Simulation summary

With optB88-vdW, we obtain for rock-salt CdS an energy relative to the wurtzite structure of 73.55 meV/atom.

With PBE+D3(BJ), we obtain for InN in P-6m2 (started as P-6m2) an energy relative to the wurtzite structure of 353.4 meV/atom.

With PBE+D3, we obtain for cubic ZnO in F-43m (remark: doubtful: it includes the strain energy of another functional's geometry) an energy relative to the wurtzite structure of 6.58 meV/atom.

Calculations on hexagonal GaN in P63/mmc with LAK yield an energy relative to the wurtzite structure of 660.6 meV/atom.

With DFT (PBE), we obtain for tetragonal MgO in P42/mnm (remark: doubtful: it includes the strain energy of another functional's geometry) an energy relative to the wurtzite structure of 19.84 meV/atom.